Crystal  System  Theory  Remark  Result
adsorbed SiF4 on clean RuAl(110)  molecular adsorption, coverage 1.00 nm⁻²  rev-vdW-DF2  the same calculation in r2SCAN+rVV10 missed its lab check; partly dissociated, with a bond stretched by over 18%; at best metastable, as a reacted form is lower in r2SCAN+rVV10  E_ads (negative for stable adsorption) -0.45 eV
NH2N adsorbed on Mo(111)  -  optB88-vdW//rev-vdW-DF2  the same calculation in rev-vdW-DF2 missed its lab check  formation energy relative to NH3(g) and H2(g) 0.08 eV
free-standing (110) slab of monoclinic (P21/c) HfO2 with 8 cation layers  with 3 adsorbed HCl per face in a 38 Å² surface unit cell  r²SCAN+rVV10  not checked against measurements; some molecules are loosely bound and turn easily; sensitive to the arrangement of H  layer-averaged cation Bader charge (cation layer 1, numbered from the side with the higher vacuum level) 2.61 e; layer-averaged cation Bader charge (cation layer 2, numbered from the side with the higher vacuum level) 2.64 e; layer-averaged cation Bader charge (cation layer 3, numbered from the side with the higher vacuum level) 2.66 e; layer-averaged cation Bader charge (cation layer 4, numbered from the side with the higher vacuum level) 2.66 e; layer-averaged cation Bader charge (cation layer 5, numbered from the side with the higher vacuum level) 2.65 e; layer-averaged cation Bader charge (cation layer 6, numbered from the side with the higher vacuum level) 2.66 e
Ca-substituted wurtzite Al0.75Sc0.25N, 18.8% on cation sites, with 6.25% of N sites vacant to compensate  0 GPa, Al27Sc12Ca9N45 quasirandom supercell, single configuration, one polar domain  hybrid DFT (HSE06)  not checked against measurements  second-order elastic constant C11 195 GPa; second-order elastic constant C12 113 GPa; second-order elastic constant C13 104 GPa; second-order elastic constant C33 150 GPa; second-order elastic constant C44 103 GPa
the asymmetric 38.8° grain boundary (-8 -11 10)/(16 -5 -2) (Σ95) in fcc Ir  -  LAK + Landauer transport  the same calculation in r2SCAN missed its lab check  area-normalized resistance 0.692 fΩ m²; R̄ (incident from (-8 -11 10) grain) 55.8 %; R̄ (incident from (16 -5 -2) grain) 58.7 %; Landauer conductance per unit area 0.8273 ×10¹⁵ S/m²
MnP-type iridium monosilicide  r²SCAN meta-GGA geometry, axes labelled c, a, b from longest to shortest  PBEsol + Boltzmann transport with a constant relaxation time  the same calculation in r2SCAN missed its lab check on Hall coefficients for a constant mean free path; the lattice has imaginary phonons at 295 K in one or more functionals; so anisotropic that a polycrystal's value can lie far from the mean  ordinary low-field Hall coefficient RH for B ∥ a at 295 K (negative for electrons) 5.69 ×10⁻¹⁰ m³/C; ordinary Hall coefficient for B ∥ b and ωcτ ≪ 1 at 295 K (RH < 0 for electrons) 3.30 ×10⁻¹⁰ m³/C; 295 K low-field ordinary Hall coefficient (B along c, electrons negative, holes positive) 3.75 ×10⁻¹⁰ m³/C; ordinary Hall coefficient R0 in the weak-field limit at 295 K, averaged over directions (negative for electron-like carriers) 4.25 ×10⁻¹⁰ m³/C
amorphous Al2O3 on SnO(001)  O atom (bonded to 3 Al at 1.84 to 1.88 Å; 6.1 Å into the amorphous Al2O3 from the interface) in a stack  HSE06 ΔSCF on HSE06+D3(BJ) geometries  atoms' shifts narrowly missed their lab check; one small model of the interface; includes this model's interface dipole  O 1s CLS vs. mean BE inside SnO 1.06 eV
vacancy-compensated ZB GaN (2.08% of cation sites and 2.08% of N sites vacant)  relaxed lattice, Ga47N47 simulation cell  DFT (r2SCAN)  -  cell parameter a 4.508 angstrom